Simulation summary

Task: estimate the B3LYP-D4/C-PCM with 12 explicit outer waters result for aqueous [Sc(C2O4)(H2O)5]⁺ (capped trigonal prismatic, singlet, ligand bound by 2 carboxyl O; ligand, in any protonation state: oxalate).
Answer: d_av(Sc–O_carboxyl) 2.162 angstrom, average Sc–O distance to the coordinated water molecules 2.196 angstrom, hydrogen-bond number N_HB (donor: solute, acceptor: outer waters) 8 and n_HB accepted from outer-shell waters 3

Task: estimate the r2SCAN with HSE06 band edges result for interstitial Si in HfO2 [Pca21] (in the growth that favours it most, with chemical potentials relative to the elements of 0 eV for Si) (remark: a lower state may be missing; not checked against measurements).
Answer: ΔE_f(q = -3) with the Fermi energy at the VBM 21.89 eV and ΔE_f(q = -4) with the Fermi energy at the VBM 26.59 eV

Q: What does optB88-vdW//r2SCAN+rVV10 give for the reaction [C4H9S]* + MoO2Br2 → Br* + [C4H9S]MoO2Br at a full inhibitor layer of butanethiol (bound by BuSH → C4H9S* + ½ H2; 5.6 per nm²) on bare TiN(100) (1.78 nm² cell) (remark: not checked against measurements; other bonds change too; the reference layer relaxed to a lower form)?
A: The reaction energy between isolated reactants and isolated products is 0.93 eV.

Q: What does r2SCAN+rVV10 give for a single Pt adatom on Rh(100) (remark: the program warned about an electronic state)?
A: The energy change on swapping places with a surface atom is 0.057 eV.

Task: estimate the DFT-HSE06 result for wurtzite GaN co-doped with Ca (16.7% of cation sites) and Ta (8.33% of cation sites) (zero external stress, random alloy modelled by one Ga36Ca8Ta4N48 SQS) (remark: not checked against measurements).
Answer: basal-plane static dielectric constant at fixed strain 10.63 and static relative permittivity ε_r along c at constant strain 12.30

Task: estimate the DFT-r2SCAN result for substitutional chlorine (Cl_Si) in Si (elemental silicon) (μ_tot(q = +1) = 0 μB, μ_tot(q = 0) = 1 μB) (remark: the spin is unsure; may be a broken-symmetry spin state; such barriers missed their lab check, and real ones can be far lower).
Answer: hole capture barrier from Marcus theory (initial charge state 0) 0.34 eV

Q: What does r2SCAN on r2SCAN+rVV10 geometries give for a vacancy of O at the 180° domain wall on (100) in polar orthorhombic (Pca21) Hf0.5Zr0.5O2 (with the tetragonal pattern kept and the polar layers in register, cations ordered in planes that alternate along c, charge +2, defect at (0.25, 0.25, 0.25) of the non-polar parent's cell, 4-fold O site, one defect per 51 Å² of wall) (remark: not checked against measurements; the periodic cell distorts the wall's potential step; the wall slides freely from some places; the fixed cell favours places midway through a step; uncorrected for its images' field, which can attract the wall)?
A: The defect–wall interaction energy, with attraction counted as positive is 0.534 eV.

Task: estimate the optB88-vdW//r2SCAN+rVV10 result for the reaction C5H13O2Si* → C3H7* + C2H6O2Si* at a full inhibitor layer of trimethoxy(propyl)silane (bound by Si(nPr)(OMe)3 → SiC5H13O2* + CH2O* + ½ H2; 2.0 per nm²) on bare Mo(110) (1.54 nm² cell) (remark: r2SCAN+rVV10 missed its lab check on layers' densities and losses; other bonds change too; the products may lie far above their lowest places).
Answer: reaction energy with products adsorbed 0.47 eV

Task: estimate the transition-state theory with Eckart tunneling on CCSD(T)//ωB97X-D3(BJ) result for the gas-phase silylation reaction Al(C2H5)3 + SiH4 → Al(C2H5)2(SiH3) + C2H6 (remark: not checked against measurements).
Answer: log10 k at 100 °C (high-pressure limit, k in cm³ molecule⁻¹ s⁻¹) -30.1, log10 k at 200 °C (high-pressure limit, k in cm³ molecule⁻¹ s⁻¹) -26.5, log10 k at 300 °C (high-pressure limit, k in cm³ molecule⁻¹ s⁻¹) -24.1 and log10 k at 400 °C (high-pressure limit, k in cm³ molecule⁻¹ s⁻¹) -22.4

Task: estimate the DD-r2SCAN result for silicon-site sulfur (S_Si) in 4H-carborundum (most stable geometry for each charge state) (remark: the same atoms are lower as another defect; not checked against measurements).
Answer: trace of the relaxation volume tensor for q = +1, E_F at the VBM 1.8 Å^3, relaxation volume in charge state +1 with the Fermi level at the conduction band minimum 2.3 Å^3, ∂E^f/∂ε_biax, (001) plane, tensile ε > 0, q = +1, E_F = VBM -132 meV/%, lowest slope of formation energy vs. tensile strain among defect orientations, uniaxial stress along [100], charge +1, Fermi level at the valence band maximum -87 meV/% and formation energy change per unit tensile strain under [100] uniaxial stress, highest value over orientations, q = +1, E_F at the valence band maximum 16 meV/%

Q: What does rev-vdW-DF2 give for the reaction Co(acac)2(g) + 2 SiH3N(CH3)2(g) → CoSi2(s) + 2 CH3NCH2(g) + 3 C2H2(g) + 4 CO(g) + 8 H2(g) (acac: acetylacetonate) (remark: this method missed its lab check, putting depositions too far uphill)?
A: The electronic energy of reaction is 14.31 eV, the Gibbs reaction energy at 200 °C, all gases at 1 bar each is 3.14 eV, the Gibbs reaction energy at 300 °C, all gases at 1 bar each is 1.20 eV and the Gibbs reaction energy at 400 °C, all gases at 1 bar each is -0.75 eV.

Task: estimate the LAK on r2SCAN geometries result for In-doped SiGe (F-43m, 8.7×10²⁰ cm⁻³, 3.7% of Ge sites substituted) (ordered alloy, neutral dopants in a periodic supercell, undoped r2SCAN lattice parameters, without SOC) (remark: not checked against measurements).
Answer: rigid-band Fermi energy measured downward from the valence band edge of the dopant-free host at matched hole density 0.321 eV and N(E_F) of the undoped host with rigid bands at the same hole concentration 4.4e+21 per eV per cm³

Task: estimate the PBEsol + Boltzmann transport with a constant relaxation time result for D03 Ni3Sb (cell and coordinates from the r²SCAN meta-GGA) (remark: the same calculation in r2SCAN missed its lab check on Hall coefficients for a constant mean free path; the lattice has imaginary phonons at 295 K in one or more functionals).
Answer: low-field ordinary Hall constant at 295 K (positive if hole-like) 0.225 ×10⁻¹⁰ m³/C

Q: What does r2SCAN+rVV10 give for SiPh(OMe)3 adsorbed on bare Co(0001) (0.68 intact molecules per nm²)?
A: The shortest bond length between an C atom of the adsorbate and an Co atom of the surface is 2.01 angstrom, the shortest bond length between an O atom of the adsorbate and an Co atom of the surface is 2.22 angstrom, the maximum change in C–C bond length upon adsorption is 0.049 angstrom, the maximum adsorption-induced Si–C bond length change is -0.033 angstrom and the maximum adsorption-induced C–O bond length change is 0.018 angstrom.

Task: estimate the HSE06-D3(BJ)//r2SCAN+rVV10 result for MoOCl4 adsorbed on hydroxylated monoclinic ZrO2(-111) with 4.5 bridging OH nm⁻² (simulation cell cross-section 1.33 nm²) (remark: not checked against measurements; includes a rearrangement of the surface).
Answer: molecular ΔE_ads (negative for binding) -2.78 eV

Q: What does LDA on rescaled PBEsol geometries give for the (11-24) surface of Ti (titanium) [P6_3/mmc] (stepped surface with (0001) terraces, unreconstructed) (remark: not checked against measurements)?
A: The WF is 3.51 eV.
Measurements on Ti (hcp, P63/mmc) find a work function of 4.33 eV.

Q: What does HSE06 + Boltzmann transport with a constant mean free path give for Heusler LiRhGa2 (cell and coordinates from the r²SCAN meta-GGA) (remark: the same calculation in r2SCAN missed its lab check)?
A: The low-field ordinary Hall constant at 295 K (positive if hole-like) is 0.635 ×10⁻¹⁰ m³/C.

Task: estimate the B2GP-PLYP-D3(BJ)//ωB97X-D3(BJ) result for the gas-phase bond fission of MoO2FCl yielding MoOFCl + O (remark: not checked against measurements).
Answer: bond dissociation energy (BDE) at 0 K 6.49 eV

Q: What does optB88-vdW//r2SCAN+rVV10 give for H2 adsorbed on clean (110)-oriented RuO2 surface (simulation cell cross-section 1.18 nm²) (remark: not checked against measurements; its electronic state is in doubt; r2SCAN+rVV10's magnetism here may be an artefact)?
A: The molecular ΔE_ads (negative for binding) is -0.48 eV.

Q: What does r2SCAN + Landauer transport give for Cl guest atoms at the symmetric (10-11)[1-210] tilt boundary of hcp Ru (Ru-site substitution, solute areal density 2.53 nm⁻²) (remark: this method missed its lab check on pure metals' clean boundaries; may not be converged)?
A: The excess specific resistance relative to the clean boundary is 0.279 fΩ m², the RA product is 0.563 fΩ m², the average reflection probability R is 47.8 % and the Landauer conductance per unit cross-sectional area is 0.8484 ×10¹⁵ S/m².

Q: What does transition-state theory on r2SCAN-D4//PBE0-D3(BJ) give for the gas-phase reaction RhCl3 + SiH4 → RhHCl2 + SiH3Cl (remark: not checked against measurements; a ground state's spin is unsure; the reactants first form a complex; the products need a change of spin; a lower saddle may have been missed; oxidative addition wasn't searched; at the collision or kT/h limit)?
A: The lg(k′/s⁻¹) at 300 °C and 100 Pa coreactant partial pressure, pseudo-first-order is 6.8 and the lg(k′/s⁻¹) at 400 °C and 100 Pa coreactant partial pressure, pseudo-first-order is 6.8.

Task: estimate the ωB97X-D3(BJ) result for the transition state of the gas-phase ligand exchange Ir(acac)(CO)2 + SiCl4 → IrCl(CO)2 + SiCl3OC(CH3)(CHC(CH3)(O)) (singlet path, step 2 of 2; acac: acetylacetonate).
Answer: abs(ν_imag) 72 cm^-1, length of the additional Ir-Cl bond between the two reactants 2.75 angstrom, Mayer bond order of the additional Ir–Cl bond between the two reactants 0.24 and Hirshfeld charge of the first reactant fragment 0.30 e

Q: What does DFT-HSE06 give for a Si atom (bonded to 1 H at 1.50 Å and 4 O at 1.69 to 1.74 Å; bonded to the added H; 5.1 Å into the amorphous SiO2 from the interface at the C face (000-1) of 4H-SiC) at interstitial H (charge -1; 4.7 Å into the amorphous SiO2 from the interface at the C face (000-1) of 4H-SiC) in a stack of SiO2/4H-SiC (polar faces) (remark: one small model of the interface)?
A: The q_IAO(Si) in the ground state is 1.55 e.

Q: What does LC-ωPBE-D3(BJ)/SMD//B3LYP-D4 give for the attack of H3PO4(aq) that breaks the Si–N bond of Si(NH2)F2-NHSiH3 (a cluster representing silicon nitride) (with 3 extra explicit water molecules and 1 M etchant, via an associative route) (remark: this method missed its lab check; in ωB97M-V/SMD it lies below a neighboring minimum, so is no barrier from that side)?
A: The ΔG‡ for H transfer via TS3 measured from the separated reactants at 25 °C is -26.7 kJ mol⁻¹ and the Gibbs free energy change at 25 °C from the separated reactants to transition state 4 (in which 2 H transfers occur) is -64.0 kJ mol⁻¹.

Task: estimate the rev-vdW-DF2 result for an ordered monolayer of C6H6O (R-OH → RO* + H*, R = phenyl, H* on a surface anion) on bare (111)-oriented Cu2O surface (3.23 molecules per square nanometre, with 1 in the computational cell) (remark: not checked against measurements; a non-stoichiometric surface may be more stable; includes a rearrangement of the surface).
Answer: reaction energy per molecule relative to the uncoated surface and gas-phase molecules (negative = favorable) -1.33 eV and ΔE_rxn per unit area (vs uncoated surface + gas, negative if exothermic) -4.3 eV/nm²

Task: estimate the ωB97M-V//PBE0-D3(BJ) result for the gas-phase reaction Cu(dmap)2 + HF → CuF(dmap) + Hdmap (dmap: 1-dimethylamino-2-propoxo) (remark: not checked against measurements; the saddle lies below the separated products; the reactants first form a complex; the barrier from the reactants' complex may be much higher).
Answer: enthalpy of activation at 298 K (one step, relative to separated reactants) -60.4 kJ mol⁻¹, Gibbs free energy of activation at 298 K and 1 bar (one step, relative to separated reactants) -16 kJ mol⁻¹, Gibbs free energy of activation at 500 K and 1 bar (one step, relative to separated reactants) 16 kJ mol⁻¹ and Gibbs free energy of activation at 700 K and 1 bar (one step, relative to separated reactants) 47 kJ mol⁻¹

Task: estimate the r2SCAN+rVV10 result for wurtzite-type ZnO ((0001) film, equibiaxial in-plane strain 0%, uniformly polarized single domain) (remark: not checked against measurements).
Answer: second-order elastic constant C11 211 GPa, second-order elastic constant C12 134 GPa, second-order elastic constant C13 119 GPa, second-order elastic constant C33 223 GPa and second-order elastic constant C44 36 GPa

Q: What does rev-vdW-DF2 give for MoOCl4* + H* → MoOCl3* + HCl* on Si-terminated Mo5Si3(110) (remark: this method missed its lab check)?
A: The activation barrier from reactants adsorbed at infinite separation is 2.08 eV.

Task: estimate the DFT-PBEsol result for gallium-site phosphorus (P_Ga) in GaSb (gallium(III) antimonide) (zero net charge) (remark: rough, as its electronic state depends on the k-points; the host's gap nearly or wholly closes in this functional; the force constants are rough).
Answer: minimum principal value of the onsite force-constant tensor Φ_ii of the phosphorus atom 6.2 eV/Å², on-site force constant of P along the intermediate principal axis 6.2 eV/Å² and largest eigenvalue of the on-site force-constant matrix of P 7.3 eV/Å²

Task: estimate the ωB97M-V//PBE0-D3(BJ) result for the gas-phase reaction PdCp(allyl) + H2 → Pd(allyl)H + CpH (remark: not checked against measurements; the saddle lies below the separated products; oxidative addition wasn't searched).
Answer: enthalpy of activation at 298 K (one step, relative to separated reactants) 106.5 kJ mol⁻¹, Gibbs free energy of activation at 298 K and 1 bar (one step, relative to separated reactants) 140 kJ mol⁻¹, Gibbs free energy of activation at 500 K and 1 bar (one step, relative to separated reactants) 165 kJ mol⁻¹ and Gibbs free energy of activation at 700 K and 1 bar (one step, relative to separated reactants) 190 kJ mol⁻¹

Task: estimate the r2SCAN+rVV10 result for a surface Al atom (bonded to F and 4 O, and to N of the adsorbate; 1.7 Å below the adsorbate-free surface's top heavy atom) beside intact adsorbed HNMe2 on amorphous Al2O3 with 7.2 F per nm² (coverage 0.90 per nm²) (remark: one small patch, and a learned potential made the glass; the surface is metastable, as it has a lower form).
Answer: Al–F bond length 1.84 angstrom, shortest Al-O bond distance 1.84 angstrom, d_max(Al–O) 2.17 angstrom and bond length between surface Al and adsorbate N 2.01 angstrom

Task: estimate the transition-state theory on optB88-vdW//r2SCAN+rVV10 result for MoO2Cl2 adsorbed on a full inhibitor layer of phenol (bound by phenol → C6H5O* + H*; 1.7 per nm²), less one molecule per cell, on amorphous Si3N4 with 4.3 NH2 and 4.3 NH per nm² (1.16 nm² cell, gas at 10 Pa) (remark: not checked against measurements; one patch of a glass that a learned potential made; the slab has a lower form; with estimated vibrations).
Answer: log10(equilibrium coverage) of the molecularly adsorbed species at 400 °C, as a fraction of sites and with reactions neglected -3.9